Calculated properties

| formula | symmetry | case | functional | zinc-67 nuclear quadrupole coupling constant (NQCC) [MHz] | local spin population from Voronoi analysis [electrons] |
|---|---|---|---|---|---|
| wurtzite ZnO | P63mc | vanadium (V, which isn't a vacancy) on Zn's site, charge +1, spin 1, about C3v symmetry, nucleus: Zn with 4 O at 1.95 to 2.04 Å, 3.22 Å from the atom with the most spin, mean of 3 alike | r2SCAN on HSE06 geometries | 13.4 | 0.003 |